Calculated properties

[hybrid DFT (HSE06)] Mg3Zr (space group No. 123): average DOS within approximately ±0.4 eV of the Fermi level = 0.501 states/eV per atom
[hybrid DFT (HSE06)] BaGd2CoO5 (space group No. 71), Mn_Co, 1 in 4: net magnetic moment of the simulation cell (spin only) = 68 μ_B, highest spin moment of any atom = 6.932 μ_B
[hybrid DFT (HSE06)] chalcopyrite CdSnP2, Bi_P, 1 in 16: theoretical widest gap in the density of states around E_F = 0.889 eV, theoretical energy gap between occupied and unoccupied states = 0.889 eV [experimental value: undoped CdSnP2 (chalcopyrite, I-42d): band gap 1.17 eV]
[PET-OMAD-S (machine-learned potential)] RuSn4 (space group No. 68): heat of formation = -0.13 eV per atom
[r2SCAN+SOC] Hf3Sc3Au8 (space group No. 38): average DOS within approximately ±0.4 eV of the Fermi level = 0.661 states/eV per atom
[DFT (PBEsol)] NiCu (space group No. 12), (001) surface, 17.0 Å film: highest spin moment of any atom = 0.340 μ_B
[hybrid DFT (HSE06)] Hf2Au2In (space group P42/mnm): theoretical band gap = 0.00 eV
[DFT (PBEsol)] FrAuSe (space group Cmcm), (100) surface, 14.6 Å film: surface energy σ = 0.14 J/m^2
[DFT (PBEsol)] Ir2Pt, (010) film, about 12 Å thick, with Co for the outermost Ir: average DOS within approximately ±0.2 eV of the Fermi level = 1.435 states/eV per atom, spin polarization ratio near the Fermi energy = -6.95 %, highest spin moment of any atom = 1.708 μ_B
[r2SCAN+rVV10] Ir2Si (space group No. 62), Fe_Si, 1 in 8: average DOS within approximately ±0.4 eV of the Fermi level = 0.467 states/eV per atom, spin polarization ratio near the Fermi energy = 5.67 %, net magnetic moment of the simulation cell (spin only) = 4.345 μ_B, highest spin moment of any atom = 3.317 μ_B
[DFT (PBEsol)] La4Pd2Ag5 (space group No. 10): average DOS within approximately ±0.4 eV of the Fermi level = 0.681 states/eV per atom
[HISS] Pt3SSe2Te3 (space group No. 8): average DOS within approximately ±0.4 eV of the Fermi level = 0.151 states/eV per atom
[PET-OMat-S (machine-learned potential)] Ag6P2Te7S (space group Pm): volume = 29.9 Å3/atom
[hybrid DFT (HSE06)] CoPdPt3Ni4 (space group No. 42) (remark: doubtful: it includes the strain energy of another functional's geometry): heat of formation = -0.28 eV per atom
[optPBE-vdW] BaCa2Mg (space group P4mm) (remark: doubtful: it includes the strain energy of another functional's geometry): heat of formation = -0.03 eV per atom
[hybrid DFT (HSE06)] Fe3Ir (space group No. 166), (0001) surface, 4.3 Å film (remark: doubtful: it includes the strain energy of another functional's geometry): surface energy σ = 2.54 J/m^2
[DFT (LDA)] Zr2N2O (space group No. 12), (100) surface, 9.5 Å film: ionization potential = 4.60 eV
[DFT (r2SCAN)] Ga8PAs4Sb3 (space group No. 8), Sb_Ga^{0} (site 5 of 8), 32-atom cell, from the pure elements: energy of formation = 2.16 eV
[SCAN] RhGaSe3, Vac_Rh^{0} in a sheet, 20-atom cell (remark: doubtful: the cell, or its vacuum, may be too small for this result): theoretical widest gap in the density of states around E_F = 0.486 eV, theoretical energy gap between occupied and unoccupied states = 0.075 eV
[TASK] Li2HOCl (space group No. 99): electron band mass = 0.55 m_0
[hybrid DFT (HSE06)] ordered In0.5Ga0.5Sb (space group No. 6), Vac_In^{0} (site 3 of 3), 24-atom cell, from the pure elements (remark: doubtful): energy of formation = 2.78 eV
[BEEF-vdW] Zr3PdNiCuAl3 (space group No. 174): volume = 17.0 Å3/atom
[r2SCAN+D3(BJ)-ATM] BaAu3In3 (space group No. 59): average DOS within approximately ±0.4 eV of the Fermi level = 0.370 states/eV per atom
[SevenNet-l3i5 (machine-learned potential)] HgSn3SbP (space group No. 11) (remark: without LO-TO splitting): maximum zone-center phonon frequency (no LO-TO splitting) = 194 1/cm
[LDA (VWN)] V10Ge7 (space group No. 162): average DOS within approximately ±0.4 eV of the Fermi level = 0.827 states/eV per atom
[hybrid DFT (HSE06)] LaScNi2Sn2 (space group No. 164), (10-10) surface, 15.3 Å film: theoretical band gap = 0.00 eV
[PET-OMAD-S (machine-learned potential)] Ti2In2P (space group No. 166): volume = 19.4 Å3/atom
[hybrid DFT (HSE06)] CrIr2Zn (space group No. 123), H_i^{0}, 32-atom cell, from the pure elements (remark: doubtful: it includes the strain energy of another functional's geometry): energy of formation = 0.22 eV
[r2SCAN+SOC] CsAuF6 (space group R-3), (11-20) surface, 4.0 Å film: ionization potential = 8.82 eV
[r2SCAN+D3(BJ)] AlPSe3 (space group No. 146), nanosheet, 1 layer: theoretical band gap = 1.01 eV
[PET-MAD-S 1.6 (machine-learned potential)] Ca3Ga4Si2 (space group C2/m): heat of formation = -0.57 eV per atom
[r2SCAN+SOC] Al4Ta2C5 (space group No. 12): average DOS within approximately ±0.4 eV of the Fermi level = 0.136 states/eV per atom